Task: estimate the PBEsol on rescaled r2SCAN geometries result for an argon interstitial defect in tungsten mononitride in Pm-3m, cubic (Ar takes a site of N and pushes that atom out, under 1 bar of Ar, if no compound forms) (remark: not checked against measurements; the lowest interstitial has a host atom off its site, which may take a high barrier to reach; in the undisturbed crystal it would dissolve less, bind to vacancies much more strongly and perhaps move faster; the small cell strains the interstitial, raising its energy).
Answer: common logarithm of the equilibrium Ar-to-host atom ratio in solid solution at 100 °C -126.7, common logarithm of the equilibrium Ar-to-host atom ratio in solid solution at 400 °C -73.0 and common logarithm of the equilibrium Ar-to-host atom ratio in solid solution at 800 °C -48.0